Calculated properties

| crystal | case | method | remark | result |
|---|---|---|---|---|
| α-cristobalite SiO2(101) surface with a single-silanol density of 4.9 nm⁻² | reaction O-Si(SiCl3)Cl2* + H2O + H2O → O-Si(SiCl3)Cl(OH)* + HCl + H2O (co-reactant's ligand exchange; following O-H* + Si2Cl6 → O-Si(SiCl3)Cl2* + HCl; the grafted Si is bonded to one O of the surface; SiCl3 = trichlorosilyl), in-plane supercell area 1.63 nm² | ωB97M-V//r2SCAN+rVV10 with a CCSD(T) cluster correction | not checked against measurements | adsorption energy of both molecules together, before reaction, negative if bound -1.09 eV; reaction energy from separated reactants to separated products 0.03 eV; energy of reaction from isolated reactants to adsorbed products, before any product desorbs -0.65 eV; total desorption energy of the two gaseous products 0.68 eV |
| H-terminated Si(110) (one H per surface Si atom) | etch step (*Si)(*SiH)2SiF + HF(g) + H2O(g) → (*SiH)2SiF2 + *SiH + H2O(g) (HF breaking the Si-Si back bond, with H2O as the proton's relay), A_cell = 1.25 nm² | HSE06-D3(BJ)//r2SCAN+rVV10 with a CCSD(T) cluster correction | not checked against measurements | total binding energy of the two coadsorbed reactants relative to the free molecules and surface (negative if bound) -0.69 eV; reaction energy from separated reactants to separated products -0.94 eV; ΔE_rxn from isolated reactants to adsorbed products (before desorption) -1.14 eV; desorption energy of the gas-phase product 0.20 eV |
| (0001)-oriented β-Si3N4 covered by OH and NH species at respective areal densities of 6.0 and 6.0 per nm² | etch step (*N)2(*NH)SiF + HF(g) + HF(g) → (*N)2SiF2···*NH2 + HF(g) (HF adding across the Si-N back bond (to *NH), with a second HF as the proton's relay), A_cell = 1.50 nm² | HSE06-D3(BJ)//r2SCAN+rVV10 | not checked against measurements; the surface is metastable, as it has a lower form | total binding energy of the two coadsorbed reactants relative to the free molecules and surface (negative if bound) -1.00 eV; reaction energy from separated reactants to separated products 0.35 eV; ΔE_rxn from isolated reactants to adsorbed products (before desorption) -0.25 eV; desorption energy of the gas-phase product 0.60 eV |
| Ge(110), with one H on each top Ge atom | etch step (*Ge)(*GeH)2GeF + HF(g) + HF(g) → (*Ge)(*GeH)GeF2 + *GeH2 + HF(g) (HF breaking the Ge-Ge chain bond, with a second HF as the proton's relay), 1.36 nm² cell | RPBE//r2SCAN+rVV10 | not checked against measurements | total binding energy of the two coadsorbed reactants relative to the free molecules and surface (negative if bound) -0.45 eV; reaction energy from separated reactants to separated products 1.03 eV; ΔE_rxn from isolated reactants to adsorbed products (before desorption) 0.83 eV; desorption energy of the gas-phase product 0.20 eV |
| dimer-reconstructed (100) face of Si0.5Ge0.5 with OH bound to each dimer's silicon atom and H to its germanium partner, alternating sides along the row | etch step (*Ge)(*GeH)(*Si)Si(OH) + HF(g) + H2O(g) → (*Ge)(*GeH)SiF(OH) + *SiH + H2O(g) (HF breaking the Si-Si back bond, with H2O as the proton's relay), initial coordination shell of Si: O at 1.66 Å, Si at 2.36 Å, two Ge at 2.40 and 2.47 Å, rupture of the 2.36 Å bond, supercell area 1.22 nm² | HSE06-D3(BJ)//r2SCAN+rVV10 with a ωB97M-V cluster correction | not checked against measurements; one random arrangement of the alloy | total binding energy of the two coadsorbed reactants relative to the free molecules and surface (negative if bound) -1.18 eV |